{"formula": "monoclinic ZrO2", "sg": "P21/c", "case": "interstitial O, charge -1, spin 1/2, about C1 symmetry, nucleus: Zr with 8 O at 2.07 to 2.36 Å, 2.21 Å from the atom with the most spin", "xc": "DD-PBE0 on HSE06 geometries", "remark": "this charge is never the stable one; the isotropic part is numerically unsure by about 3 MHz; the isotropic part lacks core polarization", "a_iso(⁹¹Zr) [MHz]": 12.3}